{"compound": "lithium yttrium fluoride (LiYF4)", "space_group": "I41/a, No. 88", "system": "(0 0 1) face, 13.3 Å film", "method": "vdW-DF-cx", "VBM depth below vacuum [eV]": 8.68}
{"compound": "In2GeSTe2", "space_group": "I4mm", "system": "(110) surface, 8.9 Å film", "method": "HSE", "remark": "doubtful: the cell's symmetry or starting geometry may have kept it from a lower structure", "N(E) within ~0.2 eV of E_F [states/eV per atom]": 0.323}
{"compound": "Fr4OCl2", "space_group": "I4/mmm", "system": "(100) surface, 5.8 Å film", "method": "HISS", "remark": "doubtful: it includes the strain energy of another functional's geometry", "specific surface energy [J/m2]": 0.05}
{"compound": "Ag3PSe4", "space_group": "Pmn21", "method": "HSE", "remark": "doubtful: this method may have relaxed the cell to another structure than the given one", "theoretical max. energy gap near E_F [eV]": 1.311, "theoretical HOMO-LUMO gap [eV]": 1.311}
{"compound": "magnesium lanthanum germanide (MgLa2Ge2)", "space_group": "P4/mbm, No. 127", "system": "neutral vacant magnesium site (Va_Mg), 30-atom cell, from the pure elements", "method": "r2SCAN+SOC", "remark": "doubtful: it includes the strain energy of another functional's geometry", "E_form [eV]": 1.58}
{"compound": "SbSeI", "space_group": "Pnma, No. 62", "system": "tellurium on the iodine site (Te_I), 12.5% Te", "method": "r2SCAN+D3(BJ)", "total spin magnetic moment of the cell [μB]": 0.999, "highest spin moment of any atom [μB]": 0.404}
{"compound": "intermetallic LaSc3Al8", "space_group": "P3m1, No. 156", "method": "optB86b-vdW", "N(E) within ~0.4 eV of E_F [states/eV per atom]": 0.594}
{"compound": "ZrS2IBr", "space_group": "P-1, No. 2", "method": "HSE06+D3", "average volume per atom [Å³ per atom]": 29.4}
{"compound": "magnesium mercury zinc telluride (MgHgZn2Te4)", "space_group": "I-4, No. 82", "system": "gallium on the zinc site (Ga_Zn) (site 1 of 2), 1 in 8", "method": "HSE", "remark": "doubtful", "total spin magnetic moment of the cell [μB]": 0.250, "highest spin moment of any atom [μB]": 0.060}
{"compound": "In5Al3N8", "space_group": "Pm", "system": "S substituting for N (site 1 of 6), 1 in 16", "method": "HSE", "theoretical max. energy gap near E_F [eV]": 1.699, "theoretical HOMO-LUMO gap [eV]": 0.000}
{"compound": "W2MoS4Te2", "system": "neutral antisite molybdenum on the tellurium sublattice (Mo_Te) (next to 1 Mo and 2 W) in a sheet, 27-atom cell", "method": "SCAN", "total spin magnetic moment of the cell [μB]": 2, "highest spin moment of any atom [μB]": 1.776}
{"compound": "hafnium niobium vanadium nitride (Hf2NbVN4)", "space_group": "Cm, No. 8", "system": "(0 1 0) face, 6.2 Å film", "method": "r²SCAN", "work function φ [eV]": 3.46}
{"compound": "TaWGe", "space_group": "P31m", "system": "Zr substituting for Ta, 1 in 9", "method": "GGA-PBEsol", "substitution energy [eV]": -0.75}
{"compound": "palladium platinum silicide (Pd3PtSi4)", "space_group": "Pm, No. 6", "method": "MACE-MPA-0 (machine-learned potential)", "shear sound speed (polycrystalline) [km s⁻¹]": 2.665, "θ_D from the mean sound velocity [K]": 361.6}
{"compound": "Sc3BC3", "system": "(110) film, about 12 Å thick (on the ordered crystal's own axes), with Zr for the outermost Sc", "method": "GGA-PBEsol", "theoretical energy gap [eV]": 0.00}
{"compound": "SrCaO2", "space_group": "P4/mmm", "system": "P substituting for O (next to 2 Ca and 4 Sr), 1 in 16", "method": "vdW-DF-C09", "total spin magnetic moment of the cell [μB]": 1, "highest spin moment of any atom [μB]": 0.542}
{"compound": "Co4Pd", "space_group": "R-3m", "method": "GGA-PBEsol", "remark": "without LO-TO splitting", "highest Γ-point phonon frequency [cm^-1]": 287}
{"compound": "strontium copper silicide (SrCu3Si2)", "space_group": "P63/mmc, No. 194", "system": "germanium on the silicon site (Ge_Si), 1 in 12", "method": "r2SCAN+rVV10", "remark": "doubtful: it includes the strain energy of another functional's geometry", "substitution energy [eV]": -0.05}
{"compound": "GaP", "space_group": "P42/mnm", "system": "(001) surface, 7.7 Å film", "method": "r²SCAN", "specific surface energy [J/m2]": 0.80, "expt.": "GaP (zinc-blende, F-43m): surface energy = 1.9 J/m² ((110) face)"}
{"compound": "intermetallic Ca3La2", "space_group": "R-3m, No. 166", "system": "(11-20) face, 7.5 Å film", "method": "BEEF-vdW", "N(E) within ~0.2 eV of E_F [states/eV per atom]": 1.565}
{"compound": "Cu4P4As3N5", "space_group": "P1", "method": "PET-MAD-S 1.6 (machine-learned potential)", "formation energy [eV atom⁻¹]": 0.02}
{"compound": "potassium gold oxide (KAuO2)", "space_group": "Cmcm, No. 63", "method": "HLE17", "theoretical max. energy gap near E_F [eV]": 1.808, "theoretical HOMO-LUMO gap [eV]": 1.808}
{"compound": "CsGeBiBr6", "space_group": "P312, No. 149", "system": "(11-20) face, 10.9 Å film", "method": "GGA-PBEsol", "mean nearest-neighbour distance [Å]": 2.777, "slab thickness d between the centres of the outermost atoms [Å]": 11.22, "minimum atomic pair distance r_min [Å]": 2.448}
{"compound": "Sc3GeN", "space_group": "P4/mbm", "method": "r2SCAN-L", "N(E) within ~0.2 eV of E_F [states/eV per atom]": 0.854}
{"compound": "cesium copper gold chloride (Cs2CuAuCl6)", "space_group": "I4/mmm, No. 139", "system": "(1 0 0) face, 10.7 Å film", "method": "MACE-MPA-0 (machine-learned potential)", "specific surface energy [J/m2]": 0.10}
{"compound": "SrPtAl3", "space_group": "Fmm2", "method": "HSE", "average volume per atom [Å³ per atom]": 20.8}
{"compound": "intermetallic BaSr3Au4Sn4", "space_group": "C2/m, No. 12", "method": "GGA-PBEsol", "remark": "doubtful: the cell and its end members may not have kept one structure", "formation energy referenced to the P63/mmc phases of BaAuSn and SrAuSn [meV per atom]": -2.353}
{"compound": "intermetallic MoFeRh14", "space_group": "P4/mmm, No. 123", "system": "neutral vacant rhodium site (Va_Rh) (site 1 of 5), 32-atom cell", "method": "r²SCAN", "N(E) within ~0.4 eV of E_F [states/eV per atom]": 1.108, "spin polarisation of the electronic states near the Fermi level [%]": 3.48, "total spin magnetic moment of the cell [μB]": 8.973, "highest spin moment of any atom [μB]": 3.482}
{"compound": "intermetallic Sr2PdAl", "space_group": "R3m, No. 160", "system": "(11-20) face, 17.4 Å film", "method": "BLYP", "theoretical energy gap [eV]": 0.00}
{"compound": "Ge5SnSiC", "space_group": "Cm, No. 8", "method": "optPBE-vdW", "N(E) within ~0.4 eV of E_F [states/eV per atom]": 0.155}
{"compound": "Sc4InGaON5", "space_group": "Cm, No. 8", "system": "far pair", "method": "mBEEF", "remark": "doubtful: it includes the strain energy of another functional's geometry", "energy change ΔE on forming the pair from isolated defects [eV]": 0.151}
{"compound": "magnesium scandium tin oxide (MgSc2SnO6)", "space_group": "R3, No. 146", "system": "zinc on the magnesium site (Zn_Mg), 1 in 4", "method": "HSE", "substitution energy [eV]": 2.78}